An F atom (in CHF2; bonded to C; one of 2 alike) of reacted CF2 (turned into CHF2 (with H from the slab, on Si)) on Si(111), with one H on each top Si atom (coverage 0.87 per nm²) was studied in r2SCAN on r2SCAN+rVV10 geometries (remark: other products may be lower), where its Bader charge of F (ground state) equals -0.67 e, its Bader charge of F (with the core hole, counting its charge) equals 0.05 e and its adsorbate's gain of Bader electrons with the core hole (which overstates the charge transfer) equals 0.25.
Within r2SCAN on r2SCAN+rVV10 geometries, an F atom (bonded to Hf; F-Hf 1.94 Å; one of 2 alike) of intact adsorbed HfF4 on amorphous SiO2 bearing 4.1 silicon-bound CH3 groups per square nanometer (adsorbate coverage of 0.69 per nm²) (remark: one small patch, and a learned potential made the glass) is found to have a Bader charge of F (ground state) of -0.73 e, a Bader charge of F (with the core hole, counting its charge) of 0.04 e and an adsorbate's gain of Bader electrons with the core hole (which overstates the charge transfer) of 0.09.
Within r2SCAN on r2SCAN+rVV10 geometries, an F atom (in F5Mo; bonded to Mo, and to Ti of the surface; one of 2 alike) of reacted MoF6 (split into F5Mo (on O and Ti) and F (on Ti)) on bare (101) surface of anatase TiO2 (adsorbate coverage of 0.86 per nm²) (remark: other products may be lower) is found to have a Bader charge of F (ground state) of -0.69 e, a Bader charge of F (with the core hole, counting its charge) of 0.00 e and an adsorbate's gain of Bader electrons with the core hole (which overstates the charge transfer) of 0.20.
An F atom (bonded to C, and to Hf of the surface; one of 2 alike) of intact adsorbed octafluorocyclobutane on hydroxylated monoclinic HfO2 (-111) facet with 2.3 terminal OH and 2.3 μ-OH groups per nm² (adsorbate coverage of 0.76 per nm²) was studied in r2SCAN on r2SCAN+rVV10 geometries, where its Bader charge of F (ground state) equals -0.67 e, its Bader charge of F (with the core hole, counting its charge) equals 0.04 e, its adsorbate's gain of Bader electrons with the core hole (which overstates the charge transfer) equals 0.08 and its range of the initial-state F 1s shifts over the like atoms (highest less lowest) equals 0.15 eV.
Within r2SCAN on r2SCAN+rVV10 geometries, an F atom (bonded to Ga of the surface; accepting an H bond from O) of reacted HF (split into F (on Ga) and H (on O)) on amorphous InGaZnO4 with 6.9 OH per nm² (coverage 0.86 per nm²) (remark: one small patch, and a learned potential made the glass; the surface is metastable, as it has a lower form; other products may be lower) is found to have a Bader charge of F (ground state) of -0.76 e, a Bader charge of F (with the core hole, counting its charge) of 0.01 e and an adsorbate's gain of Bader electrons with the core hole (which overstates the charge transfer) of 0.22.
Within r²SCAN, a fluorine dopant on an oxygen site complexed with the hydrogen interstitial (F(O)–H(i)) in magnesium monoxide (charge 0, atom: F with 3 Mg at 1.89 Å, part of the defect) is found to have a Bader charge of F (ground state) of -0.91 e.
Within r2SCAN on r2SCAN+rVV10 geometries, a surface F atom (bonded to 2 Al; 2.4 Å below the adsorbate-free surface's top heavy atom) beside intact adsorbed BCl3 on amorphous Al2O3 bearing 7.2 fluorine atoms per square nanometer (adsorbate coverage of 0.90 per nm²) (remark: one small patch, and a learned potential made the glass; the surface is metastable, as it has a lower form; partly dissociated, with a bond stretched by over 18%; at best metastable, as a reacted form is lower; a bond of the surface opens) is found to have a Bader charge of F (ground state) of -0.89 e and a Bader charge of F (with the core hole, counting its charge) of -0.07 e.
Within r2SCAN on r2SCAN+rVV10 geometries, an F atom (bonded to Mo, and to Al of the surface; F-Mo 2.08 Å, F-surface Al 1.82 Å; one of 2 alike) of intact adsorbed MoF6 on pristine NiAl (110) facet (adsorbate coverage of 1.08 per nm²) (remark: partly dissociated, with a bond stretched by over 18%) is found to have a Bader charge of F (ground state) of -0.80 e, a Bader charge of F (with the core hole, counting its charge) of -0.09 e and an adsorbate's gain of Bader electrons with the core hole (which overstates the charge transfer) of 0.57.
Within r2SCAN on r2SCAN+rVV10 geometries, an F atom (bonded to 2 Zr of the surface) of reacted F2 (split into 2 × F (on Zr)) on pristine monoclinic ZrO2(-111) (adsorbate coverage of 0.75 per nm²) (remark: other products may be lower) is found to have a Bader charge of F (ground state) of -0.78 e, a Bader charge of F (with the core hole, counting its charge) of -0.02 e and an adsorbate's gain of Bader electrons with the core hole (which overstates the charge transfer) of 0.25.
An F atom (bonded to B) of intact adsorbed BF3 on (0001) face of SiC (4H polytype) bearing one OH per uppermost Si atom (adsorbate coverage of 1.02 per nm²) was studied in r2SCAN on r2SCAN+rVV10 geometries (remark: an idealized termination), where its Bader charge of F (ground state) equals -0.84 e, its Bader charge of F (with the core hole, counting its charge) equals 0.01 e and its adsorbate's gain of Bader electrons with the core hole (which overstates the charge transfer) equals 0.10.
Within r2SCAN on r2SCAN+rVV10 geometries, an F atom (in C2F3O; bonded to C; one of 3 alike) of reacted CF3COOH (split into OH (on Si) and C2F3O (on Ni and Si)) on bare NiSi(010), in the setting Pnma, whose b is the shortest axis (coverage 0.89 per nm²) (remark: the thin slab distorts; the surface is metastable, as it has a lower form; other products may be lower) is found to have a Bader charge of F (ground state) of -0.67 e, a Bader charge of F (with the core hole, counting its charge) of 0.05 e, an adsorbate's gain of Bader electrons with the core hole (which overstates the charge transfer) of 0.51 and a range of the initial-state F 1s shifts over the like atoms (highest less lowest) of 0.24 eV.
An F atom (in CF; bonded to C) of reacted CF2 (split into CF (on Al) and F (on Al)) on uncovered (111) face of aluminum (adsorbate coverage of 0.91 per nm²) was studied in r2SCAN on r2SCAN+rVV10 geometries (remark: other products may be lower), where its Bader charge of F (ground state) equals -0.65 e, its Bader charge of F (with the core hole, counting its charge) equals 0.01 e and its adsorbate's gain of Bader electrons with the core hole (which overstates the charge transfer) equals 0.74.
A surface F atom (bonded to 3 Zn; 1.9 Å below the surface's top heavy atom; one of 4 alike) of fluorinated wurtzite ZnO(10-10), with 11.9 F per nm² was studied in r2SCAN on r2SCAN+rVV10 geometries (remark: the surface is metastable, as it has a lower form), where its Bader charge of F (ground state) equals -0.78 e and its Bader charge of F (with the core hole, counting its charge) equals -0.05 e.
Substitutional boron complexed with the fluorine interstitial (B(Ge)–F(i)) in germanium (at the measured lattice, charge 0, atom: F with 1 B at 1.50 Å and 1 Ge at 1.97 Å, part of the defect) was studied in r²SCAN, where its Bader charge of F (ground state) equals -0.87 e.
The fluorine interstitial (F(i)) in zirconium(III) nitride (Fm-3m) (F at its preferred site, with 4 Zr and 4 N in its coordination shell) was studied in r²SCAN, where its Bader charge of F equals -0.82 e and its Bader volume of F equals 7.1 Å³.
Within r2SCAN on r2SCAN+rVV10 geometries, an F atom (bonded to C; 1.7 Å above the adsorbate-free surface's top heavy atom; one of 3 alike) of intact adsorbed hexafluoroacetylacetone (enol) on NH2- and NH-covered beta-phase Si3N4(0001) (6.0 and 6.0 per nm², respectively) (adsorbate coverage of 0.67 per nm²) (remark: at best metastable, as a reacted form is lower) is found to have a Bader charge of F (ground state) of -0.67 e, a Bader charge of F (with the core hole, counting its charge) of 0.06 e, an adsorbate's gain of Bader electrons with the core hole (which overstates the charge transfer) of 0.09 and a range of the initial-state F 1s shifts over the like atoms (highest less lowest) of 0.12 eV.
The fluorine interstitial (F(i)) in gold dialuminide (Fm-3m) (most favorable position, F 2-fold coordinated by Al) was studied in r²SCAN, where its Bader charge of F equals -0.97 e and its Bader volume of F equals 11.8 Å³.
Within r2SCAN on r2SCAN+rVV10 geometries, an F atom (bonded to N; one of 3 alike) of intact adsorbed NF3 on pristine TiN (100) facet (adsorbate coverage of 0.86 per nm²) (remark: at best metastable, as a reacted form is lower) is found to have a Bader charge of F (ground state) of -0.30 e, a Bader charge of F (with the core hole, counting its charge) of 0.09 e and an adsorbate's gain of Bader electrons with the core hole (which overstates the charge transfer) of 0.99.
Within r2SCAN on r2SCAN+rVV10 geometries, an F atom (bonded to H, and to Ti of the surface) of intact adsorbed HF on bare TiSi2 (001) substrate (C54 phase) (adsorbate coverage of 0.64 per nm²) (remark: the thin slab distorts; the surface is metastable, as it has a lower form) is found to have a Bader charge of F (ground state) of -0.82 e, a Bader charge of F (with the core hole, counting its charge) of -0.12 e and an adsorbate's gain of Bader electrons with the core hole (which overstates the charge transfer) of 0.66.
An F atom (bonded to Si, and to Mo of the surface; one of 3 alike) of intact adsorbed SiF4 on uncovered (110) face of molybdenum (adsorbate coverage of 0.89 per nm²) was studied in r2SCAN on r2SCAN+rVV10 geometries (remark: at best metastable, as a reacted form is lower), where its Bader charge of F (ground state) equals -0.83 e, its Bader charge of F (with the core hole, counting its charge) equals -0.10 e and its adsorbate's gain of Bader electrons with the core hole (which overstates the charge transfer) equals 0.51.
A fluorine dopant on an oxygen site complexed with a silicon vacancy (F(O)–V(Si)) in sinoite (disilicon dinitride oxide) (charge -3, atom: F with 1 Si at 1.58 Å, part of the defect) was studied in r²SCAN, where its Bader charge of F (ground state) equals -0.85 e.
An F atom (bonded to 3 W of the surface) of reacted HF (split into F (on W) and H (on W)) on uncovered (110) face of tungsten (adsorbate coverage of 0.88 per nm²) was studied in r2SCAN on r2SCAN+rVV10 geometries (remark: other products may be lower), where its Bader charge of F (ground state) equals -0.75 e, its Bader charge of F (with the core hole, counting its charge) equals -0.09 e and its adsorbate's gain of Bader electrons with the core hole (which overstates the charge transfer) equals 0.34.
Within r2SCAN on r2SCAN+rVV10 geometries, an F atom (bonded to Al and Ru of the surface) of reacted ClF3 (split into Cl (on Al and Ru), F (on Al and Ru) and 2 × F (on Al)) on bare RuAl(110) (coverage 1.00 per nm²) (remark: other products may be lower) is found to have a Bader charge of F (ground state) of -0.83 e, a Bader charge of F (with the core hole, counting its charge) of -0.10 e and an adsorbate's gain of Bader electrons with the core hole (which overstates the charge transfer) of 0.32.
An F atom (bonded to Ta of the surface; F-surface Ta 1.91 Å; one of 3 alike) of reacted hexafluorobutadiene (split into C4F2 (on N and Ta) and 4 × F (on Ta)) on bare cubic TaN(100), distorted (coverage 0.65 per nm²) was studied in r2SCAN on r2SCAN+rVV10 geometries (remark: the thin slab distorts; the surface is metastable, as it has a lower form; other products may be lower), where its Bader charge of F (ground state) equals -0.69 e, its Bader charge of F (with the core hole, counting its charge) equals 0.00 e, its adsorbate's gain of Bader electrons with the core hole (which overstates the charge transfer) equals 0.44 and its range of the initial-state F 1s shifts over the like atoms (highest less lowest) equals 0.06 eV.
Within r2SCAN on r2SCAN+rVV10 geometries, an F atom (in FN; bonded to N) of reacted NF3 (split into FN (on Cu) and 2 × F (on Cu)) on uncovered (111) face of copper (adsorbate coverage of 1.14 per nm²) (remark: other products may be lower) is found to have a Bader charge of F (ground state) of -0.33 e, a Bader charge of F (with the core hole, counting its charge) of 0.12 e and an adsorbate's gain of Bader electrons with the core hole (which overstates the charge transfer) of 0.76.
F trapped at a vacancy of Sc in Al3Sc (Pm-3m) (F next to 3 Al) was studied in r²SCAN, where its Bader charge of F equals -1.07 e and its Bader volume of F equals 11.9 Å³.
Within r²SCAN, a vacancy of F in CaF2 (Fm-3m) (charge +1) is found to have a Bader charge of F (mean over 6 atoms 2.5 Å from the defect's centre) of -0.85 e, a Bader charge of Ca (mean over 4 atoms 2.5 Å from the defect's centre) of 1.68 e, a Bader charge of F (mean over 6 atoms 3.9 Å from the defect's centre) of -0.84 e and a Bader charge of F (mean over 2 atoms 4.8 Å from the defect's centre) of -0.84 e.
Within r²SCAN, F on Te's site at the intrinsic stacking fault on (111) in CdTe (F-43m) (charge +1) is found to have a Bader charge of F (on the site nearest the fault plane) of -0.79 e, a distance from F to its nearest atom (on the site nearest the fault plane) of 2.21 Å, a Bader charge of F (far from the fault) of -0.79 e and a distance from F to its nearest atom (far from the fault) of 2.21 Å.
Within r2SCAN on r2SCAN+rVV10 geometries, an F atom (in F3S; bonded to S; one of 3 alike) of reacted SF6 (split into F3S (on Co) and 3 × F (on Si)) on clean CoSi2(111) surface with Si–Co–Si trilayer termination (adsorbate coverage of 0.91 per nm²) (remark: other products may be lower) is found to have a Bader charge of F (ground state) of -0.66 e, a Bader charge of F (with the core hole, counting its charge) of 0.01 e and an adsorbate's gain of Bader electrons with the core hole (which overstates the charge transfer) of 0.80.
A fluorine dopant on a nitrogen site complexed with a germanium dopant on a gallium site (F(N)–Ge(Ga)) in gallium mononitride (charge +1, atom: F with 3 Ga at 2.01 to 2.05 Å and 2 N at 2.60 Å, part of the defect) was studied in r²SCAN, where its Bader charge of F (ground state) equals -0.84 e.
An F atom (in a molecule with no bond to the surface; bonded to Cl; F-Cl 1.66 Å) of intact adsorbed ClF3 on Ir(111), with a quarter layer of O in fcc hollows (2×2) (coverage 0.98 per nm²) was studied in r2SCAN on r2SCAN+rVV10 geometries (remark: partly dissociated, with a bond stretched by over 18%; at best metastable, as a reacted form is lower), where its Bader charge of F (ground state) equals -0.40 e.
Within r2SCAN on r2SCAN+rVV10 geometries, a surface F atom (bonded to Ge; level with the surface's top heavy atom; one of 6 alike) of fluorinated rutile GeO2(110) surface (5.6 terminal F/nm², 5.6 bridging F/nm²) is found to have a Bader charge of F (ground state) of -0.69 e and a Bader charge of F (with the core hole, counting its charge) of 0.04 e.